Computed values

At the LDA on r2SCAN+rVV10 geometries level, an unsupported 6-cation-layer HfO2 (001) slab cleaved from the monoclinic P21/c phase (2×1 cell, bare, doped with 2 Al for Hf and 1 O vacancy per 53 Å² cell, dopants in the middle layers) (remark: not checked against measurements) shows a ΔE_sol vs. corundum and monoclinic HfO2 of 1.513 eV per Al and a size of the change in the vacuum-level discontinuity caused by doping of 0.20 eV.